r2SCAN+rVV10 predicts that Mg-doped tetragonal (P42/nmc) HfO2 with Mg on 6.25% of cation sites and compensating vacancies on 3.12% of O sites (in-plane cell vectors of the polar phase's (111) plane scaled by -2% biaxial strain, own orientation of lowest energy, one special quasi-random Hf30Mg2O62 cell) (remark: the tetragonal cell is distorted, and is tetragonal only on average) has a mean Bader charge of Mg of 1.77 e, a mean Bader charge of Hf of 2.72 e and a mean Bader charge of O of -1.38 e.